Computed values

[DFT-r2SCAN] chalcopyrite MgSiP₂: lattice thermal conductivity in its best direction at 300 K by the Boltzmann equation in r2SCAN = 26.58 W/(m K)